Simulation summary

crystal & symmetry & case & theory & remark & result \\
\hline
bare Cu(111) slab & - & surface Cu atom (bonded to H and 9 Cu, and to Si of the adsorbate; 0.1 Å above the adsorbate-free surface's top heavy atom; one of 2 alike) beside intact adsorbed SiH3Me, adsorbate coverage of 1.14 per nm² & PBEsol ΔSCF on r2SCAN+rVV10 geometries & its lab check passed, but had no case like this & Fermi-referenced Cu 2p3/2 XPS binding energy calibrated to a single measured peak 933.36 eV; Cu 2p3/2 BE shift from the substrate signal 0.55 eV \\
orthorhombic TiSi2 & Fddd & isolated 1.07 nm thick (001) slab, a shortest and c longest, 5 atomic planes, 5.1 ordered O adatoms per nm² on the top side, I ∥ [1-10] at 300 K & DFT-r2SCAN & not checked against measurements; for the clean film: magnetic here, unlike the bulk, perhaps spuriously; for the clean film: functionals differ widely on its moments & ballistic conductance ratio G/G_clean (same crystallographic direction) 1.11 \\
ring-opening reaction of cyclo[C(C)CCHCHCH]* to adsorbed CCHCHCHCC over Ir(211) & - & - & harmonic transition-state theory on rev-vdW-DF2 & this method missed its lab check on barriers & log10 of the forward rate coefficient in s⁻¹ at 200 °C 1.4; log10 of the forward rate coefficient in s⁻¹ at 300 °C 3.5; log10 of the forward rate coefficient in s⁻¹ at 400 °C 5.0; log10 of the reverse rate coefficient in s⁻¹ at 300 °C 2.9 \\
Al & - & tungsten–vacancy pair (W(Al)–v(Al)), in the energetically most favorable arrangement on its migration route & DFT-r2SCAN & the same calculation in PBEsol missed its lab check & lowest eigenvalue of the elastic dipole tensor (positive for lattice expansion) -5.8 eV; intermediate eigenvalue of the elastic dipole tensor (positive for lattice expansion) -3.6 eV; elastic dipole tensor, max. principal value (> 0 for expansion) -3.6 eV \\